Ag₂SiO₃ (space group P2₁2₁2₁), neutral missing Ag atom (VAg), Wyckoff 4a, (x, y, z) = (0.02, 0.09, 0.28), Ag-rich chemical potentials; DFT-r2SCAN; formation energy before geometry optimization 1.13 eV
PtGe2 (space group Pnnm), neutral Pt vacancy, Pt-rich; DFT-r2SCAN; formation energy before geometry optimization 3.11 eV; net magnetic moment change Δμ 0.0 μ_B
Cu₂Ag₂O₃ (space group I4₁/amd), neutral missing O atom (VO), 8e (0, 0.25, 0.14), O-rich environment; DFT-r2SCAN; formation energy before geometry optimization 3.04 eV; net magnetic moment change Δμ 0.0 μ_B
Ta₅B₆ (space group Cmmm), neutral missing Ta atom (VTa), Wyckoff 2a, (x, y, z) = (0, 0, 0), Ta-rich chemical potentials; DFT-r2SCAN; formation energy before geometry optimization 2.67 eV; net magnetic moment change Δμ 0.0 μ_B